{"formula": "NaB₂F₇", "sg": "R3̄", "xc": "DD-r2SCANH", "DD-r2SCANH minimum direct gap minus fundamental gap [eV]": 0.08}
{"formula": "potassium tetrafluoroferrate(III) (KFeF₄)", "sg": "Cmcm", "xc": "r2SCAN+U", "theoretical density [g/cm³]": 3.10, "energy above the convex hull of competing phases [meV/atom]": -13}
{"formula": "Li2SrGeS4", "sg": "I-42m", "xc": "TASK", "theoretical direct–fundamental bandgap difference (TASK) [eV]": 0.00}
{"formula": "ScZnGa", "sg": "P6₃mc", "xc": "r2SCAN", "formation energy [eV/atom]": -0.62}
{"formula": "CdCN2", "sg": "R-3m", "xc": "HSE06", "theoretical band gap [eV]": 3.64}
{"formula": "Sr₄CoO₅", "sg": "Pmmn", "xc": "r2SCAN", "total magnetic moment per atom [μB/atom]": 0.00}
{"formula": "LiMgPtSb", "sg": "F-43m", "xc": "r2SCAN", "formation energy [eV/atom]": -0.49}
{"formula": "(H3O)2Sr(SO4)2", "sg": "R-3c", "xc": "r2SCAN+rVV10", "formation energy [eV/atom]": -1.59}
{"formula": "BaCdO₂", "sg": "P6₃/mmc", "xc": "r2SCAN", "formation energy [eV/atom]": -1.83}
{"formula": "cobalt phosphosulfide (CoPS)", "sg": "Pca2₁", "xc": "G0W0@r2SCAN", "theoretical E_g,dir − E_g (G0W0, no excitonic effects) [eV]": 0.24}
{"formula": "indium niobate (InNbO₄)", "sg": "P2/c", "xc": "r2SCAN+rVV10", "formation energy [eV/atom]": -2.56}
{"formula": "Cs₂RbK(O₂)₂", "sg": "C2", "xc": "r2SCAN", "V/N [Å³ per atom]": 23.5}
{"formula": "Sr₂BiGaO₆", "sg": "I4/m", "xc": "HSE06", "theoretical direct band gap [eV]": 1.82}
{"formula": "Pr₄MnFe₃Si₄", "sg": "P4̄m2", "xc": "r2SCAN", "formation energy [eV/atom]": -0.48}
{"formula": "Fe₃CoN", "sg": "Pm3̄m", "xc": "r2SCAN", "largest local moment [μ_B]": 2.54, "μ_0M_s [T]": 2.16, "unsigned degree of spin polarisation at E_F [%]": 83, "min(E_non-FM) − E_FM [meV per magnetic atom]": 94}
{"formula": "NaThPo2", "sg": "Fm-3m", "xc": "r2SCAN+rVV10", "total magnetic moment per atom [μB/atom]": 0.23}
{"formula": "MnCrMoO6", "sg": "P42nm", "xc": "r2SCAN+U", "current spin polarization along the optimal direction [%]": 0.0, "maximum altermagnetic spin splitting [eV]": 0.00, "mean altermagnetic spin-splitting energy ⟨ΔE⟩ [eV]": 0.000, "energy by which the lowest altermagnetic ordering is favored over its best non-AM competitor [meV per magnetic atom]": -30.0}
{"formula": "C₅H₇S₂Cl", "sg": "Pnma", "xc": "r2SCAN+D4", "theoretical direct band gap [eV]": 2.64}
{"formula": "TaV₃Fe₂B₄", "sg": "Amm2", "xc": "r2SCAN", "theoretical band gap [eV]": 0.00}
{"formula": "CoCu₃In₂", "sg": "P6₃/mmc", "xc": "r2SCAN", "formation energy [eV/atom]": 0.09}
{"formula": "CmB₂C₂", "sg": "P4/mbm", "xc": "r2SCAN", "V/N [Å³ per atom]": 10.7}
{"formula": "magnesium metaborate (MgB₂O₄)", "sg": "C2/c", "xc": "HSE06", "theoretical direct band gap [eV]": 7.48}
{"formula": "Rb₂Na₄O₃", "sg": "P3̄m1", "xc": "r2SCAN+U", "formation energy [eV/atom]": -1.28}
{"formula": "manganese(II) fluoride (MnF₂)", "sg": "P3̄1m", "xc": "r2SCAN+U", "theoretical density [g/cm³]": 3.99, "experiment": "MnF2 (P42/mnm): density 3.98 g/cm³ (single crystal)"}